{"formula": "Ba2LuBiO6", "sg": "C2/m", "case": "neutral Ba vacancy, 30-atom cell, from the pure elements", "xc": "SevenNet-0 (machine-learned potential)", "ΔEf [eV]": 7.99}
{"formula": "Pt3Ag5", "sg": "R-3m", "case": "neutral H interstitial, 32-atom cell, Pt-rich", "xc": "PET-MAD-S 1.6 (machine-learned potential)", "ΔEf [eV]": -0.26}